intermetallic Rh2Ni3, (0001) slab, around 10 Å thick, {111} surface in the parent cubic setting, substitutional Co on the outermost Ni sites | HSE06 hybrid DFT | work function φ: 4.31 eV
YNb2B6 (yttrium niobium boride) (space group P6/mmm, #191), (10-10) slab, thickness t = 18.8 Å | HISS | work function φ: 5.27 eV
La2Pd6P, (0001) film, about 11 Å thick (on the ordered crystal's own axes), with Cu for the outermost Pd | r2SCAN meta-GGA | work function φ: 4.04 eV
(010)-oriented intermetallic Y6RhZn5 surface (space group Cmmm, #65), thickness t = 7.4 Å | DFT (PBEsol) | work function φ: 3.54 eV
VRu3 (space group P63/mmc), (0001) surface, 4.2 Å film | r2SCAN+SOC | work function φ: 4.70 eV
Nb2GaN (niobium gallium nitride) (space group P63/mmc, #194), (10-10) slab, thickness t = 10.8 Å | DFT (PBEsol) | work function φ: 4.07 eV
(100)-oriented intermetallic MgLaGa2Al surface (space group I-4m2, #119), thickness t = 10.8 Å | r2SCAN meta-GGA | work function φ: 3.91 eV
intermetallic Ta5Mo4Co, (110) slab, ca. 9 Å thick | BEEF-vdW | work function φ: 4.83 eV